DFT results

We ran r2SCAN meta-GGA on CaAl2 [#74] and found that its formation energy from the elements is -0.33 eV atom⁻¹. As measured, CaAl2 (Fd-3m) has a formation enthalpy of -100 kJ/mol.
We ran r²SCAN+rVV10 on the (101) facet of Zn2GeTe4 [#121] and found that its ionisation energy is 5.39 eV.
We ran a search for hops corrected in HSE06 (with a learned potential, which alone relaxed some or all structures) on hafnium carbodiimide [#60] (remark: here with no correction for the supercell's size) and found that its lowest barrier to long-range interstitial Cu migration with the HSE06 hybrid functional is 0.578 eV.
When orthorhombic CaNbO3 is calculated with r²SCAN+rVV10, the crystal density is 4.95 g/cm3, the E_compound − E_competing phases is 57 meV per atom, the cohesive energy per atom is 6.62 eV atom⁻¹ and the density of states at the Fermi level is 0.33 per eV per atom.
When Ti3Se4 [#176] is calculated with r2SCAN meta-GGA, the formation energy from the elements is -1.37 eV atom⁻¹.
We ran r²SCAN+rVV10 on Ca4Au3Bi [#139] and found that its equilibrium crystal shape (ECS) elongation is 1, its equilibrium morphology flatness is 1.02, its average surface energy γ_avg of the Wulff particle is 0.79 J/m2, its E_form (5 nm NP) is -0.678 eV atom⁻¹ and its sphericity of the Wulff shape is 0.94.
When ZnSnBi2 [I-42d] is calculated with r²SCAN+rVV10, the bulk elastic modulus is 42 GPa.
We ran r²SCANh on Tl2HgTe2 [Pbam] and found that its calculated Eg is 0.58 eV.
We ran a learned potential (on structures that it relaxed and DFT didn't) on CoNi12Ge3 [#123] (ion: Ni, by: vacancy, directions: 1) and found that its activation energy for nickel migration by the vacancy mechanism along the most favourable path, from a machine-learned interatomic potential is 1.06 eV.
We ran r2SCAN meta-GGA on the (100) facet of Ta2Ni5 [#72] (remark: on (100), next to Ni and Ta) and found that its r2SCAN energy of CH4 fragments coadsorbed on neighboring sites is -0.81 eV.
When LiH5C3O4 [#14] is calculated with r²SCAN+rVV10, the E_exf per unit area is 27.18 meV Å⁻².
When Ba2GeS4 [P21/m] is calculated with r2SCAN meta-GGA, the net magnetic moment μ is 0.00 μB per atom.
We ran r²SCAN+rVV10 on Cs8Cu16V7WSe32 [P1] and found that its bulk elastic modulus is 23 GPa.
We ran r2SCAN meta-GGA on the (131) facet of chromium(II) orthosilicate [#70] and found that its specific surface energy is 1.10 J/m2.
When the (041) surface of La3Pd2Cu3 [Cmcm] is calculated with r2SCAN meta-GGA, the specific surface energy is 1.01 J/m2.
We ran r²SCAN+rVV10 on Ag2SiSeS2 [Cmc21] and found that its rigidity modulus is 13 GPa and its elastic modulus is 37 GPa.
We ran r2SCAN meta-GGA on NaHgAsO4 [#63] and found that its bulk elastic modulus is 68 GPa.
We ran r²SCAN+rVV10 on the neutral As vacancy in RuAsS [#4] and found that its vacancy-induced Δμ_tot is 0.00 μ_B.
When interstitial Cu in Zr3O3N2 [Cmcm] is calculated with r²SCAN, against HSE06's band edges, the EC − ED is 0.78 eV, the acceptor level above the VBM is 3.30 eV and the min(ET − EV, EC − ET) for the deepest defect level is 0.80 eV.
When the (112) facet of stannite-type Cu2HgSnTe4 is calculated with r2SCAN meta-GGA (remark: on the Cu2HgSn side of (112), O next to Cu and Sn, H to Cu and Te), the r2SCAN energy of H2O fragments coadsorbed on neighboring sites is 0.92 eV.
When β-magnesium arsenide [#164] is calculated with r2SCAN meta-GGA, the bulk elastic modulus is 59 GPa.
We ran r2SCAN meta-GGA on Ba2PrGaS5 [#46] and found that its rigidity modulus is 31 GPa and its elastic modulus is 78 GPa.
We ran r2SCAN meta-GGA on the (2-1-12) facet of SrSnTeO6 [#149] and found that its specific surface energy is 1.08 J/m2.
We ran r2SCAN meta-GGA on the (151) surface of LaMg4Al2 [Cmmm] and found that its specific surface energy is 0.96 J/m2.